CH₃CH₂OH(ads) → CH₃CH₂O(ads) + H(ads) on Me-amd-precovered (2.5 nm⁻²) Rh(111), 1.57 nm² cell, Me-amd: N,N'-dimethylacetamidinate by RPBE//rev-vdW-DF2 (remark: the reactant is unbound in this method, so this means little) -> intrinsic activation energy of the surface step, from the adsorbed reactant 1.04 eV
dehydrogenation of the ethyl ligand, Ru(C2H5)Cp(CO)2* → Ru(C2H4)Cp(CO)2* + H*, on Ru(10-15) bearing 8.9 NH per nm², surface cell area 1.69 nm² by optB88-vdW//rev-vdW-DF2 (remark: the same calculation in rev-vdW-DF2 missed its lab check on clean surfaces' barriers) -> intrinsic activation energy of the surface step, from the adsorbed reactant 0.86 eV, ETS relative to the gas-phase reactant -0.69 eV
CH₃N(CH₂)CH₃* → CH₃N(CH)CH₃* + H* on the Al-terminated D0₂₃ ZrAl₃(110) surface by RPBE//rev-vdW-DF2 -> intrinsic activation energy of the surface step, from the adsorbed reactant 1.60 eV
N₂O* → NO* + N* on ethylbenzene-precovered Mo(110) (1.7 molecules/nm²), 1.75 nm² cell, PhEt: ethylbenzene by RPBE//rev-vdW-DF2 (remark: it may split as it lands; the search may have missed a lower arrangement of the layer) -> intrinsic activation energy of the surface step, from the adsorbed reactant 0.40 eV
reaction SiH₂Cl₂* → SiH₂Cl* + Cl* on Si-terminated NiSi₂(111) precovered with 1.7 PF₃ per nm², surface cell area 1.15 nm² by RPBE//rev-vdW-DF2 (remark: an adsorbed state may be short-lived; only an estimate, as no saddle converged; the reactant is unbound in this method, so this means little) -> intrinsic activation energy of the surface step, from the adsorbed reactant 0.73 eV
TiSi₂(131) surface step SiBrI(ad) → SiBr(ad) + I(ad) (Strukturbericht C54, Si/Ti-terminated, cell edges a < b < c) by RPBE//rev-vdW-DF2 (remark: a bond is so stretched that an adsorbate may be little more than its pieces; the saddle has no imaginary mode on a rigid slab; further bonds break past the saddle; the top lies below the separated reactants or products) -> intrinsic activation energy of the surface step, from the adsorbed reactant 0.04 eV
the reaction Ir(Me-amd)(CO)2* → Ir(Me-amd)(CO)* + CO* on Ir(111) precovered with 7.4 O per nm², 1.61 nm² cell, Me-amd: N,N'-dimethylacetamidinate by rev-vdW-DF2 (remark: this method missed its lab check on clean surfaces' barriers; the barrier may be too high, as the path starts above the reactants' lowest state) -> intrinsic activation energy of the surface step, from the adsorbed reactant 0.63 eV, ETS relative to the gas-phase reactant -1.64 eV, change in apparent activation energy relative to the clean surface, both measured from the gas phase 1.69 eV
CH₃CH₂CH₂(ads) → CH₃CH₂CH(ads) + H(ads) on Al/Cu-terminated θ-CuAl₂(101) by r²SCAN+rVV10//rev-vdW-DF2 (remark: the same calculation in rev-vdW-DF2 missed its lab check) -> intrinsic activation energy of the surface step, from the adsorbed reactant 1.24 eV
dissociation of adsorbed CHCCHCHO into adsorbed CHCHCCH and O on Pt(111) by rev-vdW-DF2 (remark: this method missed its lab check) -> intrinsic activation energy of the surface step, from the adsorbed reactant 1.61 eV
reaction Ta((CH3)3CN)(HN(CH3)2)(NH2)* → Ta((CH3)3CN)(NH2)* + HN(CH3)2* on N-terminated ε-TaN(10-11) by optB88-vdW//rev-vdW-DF2 (remark: the same calculation in rev-vdW-DF2 missed its lab check; the saddle is mainly another motion than the bond's breaking) -> intrinsic activation energy of the surface step, from the adsorbed reactant 1.45 eV
breakdown of Al(C₂H₅)₂Cl already adsorbed on Al/Ru-terminated RuAl(110) into Al(C₂H₅)Cl* and C₂H₅* by r²SCAN+rVV10//rev-vdW-DF2 (remark: the same calculation in rev-vdW-DF2 missed its lab check; the slab's lower magnetic state isn't used) -> intrinsic activation energy of the surface step, from the adsorbed reactant 0.25 eV, ETS relative to the gas-phase reactant -2.47 eV
the reaction SiOCH(CH3)2* → CH3CH(CH3)O* + Si* on Si/Ti-terminated Ti5Si3(0001) by optB88-vdW//rev-vdW-DF2 (remark: the same calculation in rev-vdW-DF2 missed its lab check; the program warned about an electronic state) -> intrinsic activation energy of the surface step, from the adsorbed reactant 0.30 eV